DFT results

PBEsol run on diffusion of the Ni self-interstitial along the Σ5 (310)[001] symmetric tilt grain boundary in fluorite NiSi2 (remark: not checked against measurements; the defect's lowest form includes an antisite, and might come apart) finished: segregation energy referenced to the identical defect in bulk NiSi2 (negative values favor segregation) = -1.56 eV